Computed values

[r2SCAN] orthorhombic SnRhCuSe4 (space group Imma): elastic stiffness constant C11 = 130 GPa, elastic stiffness constant C12 = 44.0 GPa, elastic stiffness constant C13 = 59.4 GPa, elastic stiffness constant C22 = 137 GPa, elastic stiffness constant C23 = 60.0 GPa, elastic stiffness constant C33 = 118 GPa
[r2SCAN+SOC] monoclinic Li3AtBr2 (space group Cc): valence-band spin-splitting energy = 0.00 meV, spin-orbit-induced spin splitting in the conduction band = 0.00 meV
[r2SCAN] Li6BeZrF12 (space group I41/amd): EFG tensor eigenvalue Vzz for Be = -0.041 ×10²¹ V/m², asymmetry parameter η of the Be EFG tensor = 0.00, magnitude of the Be quadrupole coupling constant = 0.053 MHz, Be NQR frequency ν_NQR (highest line) = 0.026 MHz, EFG tensor eigenvalue Vzz for Zr = 1.76 ×10²¹ V/m², asymmetry parameter η of the Zr EFG tensor = 0.00
[r2SCAN+rVV10] monoclinic SnSiTe3 (space group C2/m): nearest-neighbour Si–Te distance = 2.51 Å, nearest-neighbour Sn–Te distance = 2.90 Å
[r2SCAN] triclinic Cu2Pd13 (space group P-1): G-modulus = 54.1 GPa, Young modulus = 148 GPa, negative ratio of transverse to axial strain = 0.36, theoretical density = 11.5 g/cc, bulk modulus = 181 GPa, universal anisotropy index A^U = 1.0
[r2SCAN] tetragonal Pt2La3Si2N3 (space group I4/mmm): ε′(633 nm) = 5.2, optical dielectric constant (imaginary part, 633 nm) = 6.1
[r2SCAN+U shifted to the HSE06 gap] CrVO4-type TiPO4: energy at which direct absorption first reaches 1 per micrometre = 3.45 eV, calculated absorption onset relative to the band gap = 0.21 eV, energy at which direct absorption first reaches 10 per micrometre = 5.12 eV, direct absorption coefficient at 589 nm = 0.00 per μm, ideal solar cell efficiency η (thickness L = 0.5 μm, direct absorption) = 1.0 %
[r2SCAN] monoclinic Cr3RbS5 (space group C2/m): ⟨V_Bader⟩(Rb) = 26.4 Å³, ⟨V_Bader⟩(Cr) = 9.7 Å³, ⟨V_Bader⟩(S) = 24.2 Å³
[r2SCAN+U] orthorhombic MnCaO3 (space group Cmcm): hole effective mass along the c axis = 0.95 m0, b-axis hole mass mh,b = 1.1 m0, m*h,a = 12 m0
[r2SCAN] Pd9CuIn2 (space group P4/mmm): optical absorption per unit volume of a small spherical particle in water between 400 and 700 nm = 19 μm²/μm³, optical absorption per unit volume of a small spherical particle in water between 700 and 1350 nm = 4.5 μm²/μm³
[r2SCAN shifted to the HSE06 gap] monoclinic MoCu3La4O12 (space group P2_1/m): refractive index n (λ → ∞) = 2.05, high-frequency dielectric constant ε∞ = 4.19, refractive index at a wavelength of 589 nm = 2.13, birefringence Δn at long wavelengths = 0.038, optical anisotropy Δn (589 nm) = 0.061, constringence = 15
[r2SCAN] Li5SiN3 (space group C2/c): hole effective mass along the c axis = 0.82 m0, b-axis hole mass mh,b = 3.0 m0, hole effective mass perpendicular to the bc plane = 8.2 m0
[r2SCAN+rVV10] rhombohedral ordered Sn0.75Ge0.25Te (space group R3m): ⟨V_Bader⟩(Sn) = 25.7 Å³, ⟨V_Bader⟩(Ge) = 23.5 Å³, ⟨V_Bader⟩(Te) = 37.2 Å³
[r2SCAN] monoclinic Zr2Sc (space group C2/c): shortest Zr–Zr distance = 3.16 Å, nearest-neighbour Sc–Zr distance = 3.18 Å
[r2SCAN shifted to the HSE06 gap] Tl3Cd2SnF9 (space group P-3m1): refractive index n (λ → ∞) = 1.83, high-frequency dielectric constant ε∞ = 3.36, refractive index at a wavelength of 589 nm = 1.89, birefringence Δn at long wavelengths = 0.008, optical anisotropy Δn (589 nm) = 0.019, constringence = 16
[r2SCAN] tetragonal In2NbTi (space group P4/mmm): Ti 3d PDOS per atom integrated over occupied states = 2.8, occupied Ti 3d band centre relative to EF = -1.43 eV, Nb 4d PDOS per atom integrated over occupied states = 4.5, occupied Nb 4d band centre relative to EF = -1.89 eV, In 5s PDOS per atom integrated over occupied states = 1.0, occupied In 5s band centre relative to EF = -6.60 eV
[r2SCAN] cubic Ga4Ir4Ca3 (space group I-43m): optical absorption per unit volume of a small spherical particle in water between 400 and 700 nm = 26 μm²/μm³, optical absorption per unit volume of a small spherical particle in water between 700 and 1350 nm = 6.2 μm²/μm³
[r2SCAN+U+rVV10] orthorhombic FeKBr3 (space group Pnma): V/N = 27.2 Å^3/atom
[HSE06] rhombohedral Na2UO6Te (space group R3): calculated electronic band gap = 2.44 eV
[r2SCAN+U shifted to the HSE06 gap] orthorhombic FeBaSi4O10 (space group P2_12_12): refractive index na at 589 nm = 1.64, RI at 589 nm (along b) = 1.63, refractive index at 589 nm for light polarized along c = 1.65 [observed: FeBaSi4O10 (gillespite, P4/ncc): refractive index 1.621 (at 589 nm, in the basal plane), refractive index 1.619 (at 589 nm, along c)]
[r2SCAN+rVV10] Cu3P2Se8 (space group P-3m1): formation energy = -0.07 eV per atom
[r2SCAN] orthorhombic ScY2Si2 (space group Immm): EFG tensor eigenvalue Vzz for Y = -2.05 ×10²¹ V/m², asymmetry parameter η of the Y EFG tensor = 0.99, EFG tensor eigenvalue Vzz for Sc = 3.90 ×10²¹ V/m², asymmetry parameter η of the Sc EFG tensor = 0.49, magnitude of the Sc quadrupole coupling constant = 20.8 MHz, Sc NQR frequency ν_NQR (highest line) = 4.34 MHz
[r2SCAN] orthorhombic Sc4C2P (space group Cmcm): G-modulus = 84.7 GPa, Young modulus = 207 GPa, negative ratio of transverse to axial strain = 0.23, theoretical density = 3.55 g/cc, bulk modulus = 126 GPa, universal anisotropy index A^U = 0.14
[r2SCAN] cubic ordered Mg0.125Zn0.875 (space group Fm-3m): nearest-neighbour Mg–Zn distance = 2.77 Å, shortest Zn–Zn distance = 2.77 Å
[r2SCAN] rhombohedral Al2Pd7Ca3 (space group R-3m): G-modulus = 41.9 GPa, Young modulus = 111 GPa, negative ratio of transverse to axial strain = 0.32, theoretical density = 6.92 g/cc, bulk modulus = 103 GPa, universal anisotropy index A^U = 0.45
[r2SCAN] orthorhombic Cu2SrGeSe4 (space group I222): EFG tensor eigenvalue Vzz for Sr = 1.87 ×10²¹ V/m², asymmetry parameter η of the Sr EFG tensor = 0.78, magnitude of the Sr quadrupole coupling constant = 13.8 MHz, Sr NQR frequency ν_NQR (highest line) = 2.19 MHz, EFG tensor eigenvalue Vzz for Cu = -7.64 ×10²¹ V/m², asymmetry parameter η of the Cu EFG tensor = 0.17
[r2SCAN] Tutton salt Tl2Mg(SeO4)2·6H2O: mean net atomic charge of Tl from Bader analysis = 0.85 e, mean net atomic charge of Mg from Bader analysis = 1.78 e, mean net atomic charge of H from Bader analysis = 0.64 e, mean net atomic charge of Se from Bader analysis = 2.94 e, mean net atomic charge of O from Bader analysis = -1.22 e
[r2SCAN] tetragonal Sn3La2 (space group P4/mbm): product of resistivity and electron mean free path along the least favourable axis = 29.3 ×10⁻¹⁶ Ω m²
[r2SCAN] tetragonal AgLaAsO (space group P4/nmm): magnitude of the O quadrupole coupling constant = 0.420 MHz, O NQR frequency ν_NQR (highest line) = 0.126 MHz
[r2SCAN] monoclinic TiYBO5 (space group C2/c): formation energy = -3.28 eV per atom
[r2SCAN] tetragonal Pd9NbY2 (space group P4/mmm): average interband dielectric loss factor ε″ over the 800–2500 nm band = 16
[r2SCAN+U] orthorhombic PuLu2O6 (space group Immm): nearest-neighbour Pu–O distance = 2.14 Å, nearest-neighbour Lu–O distance = 2.25 Å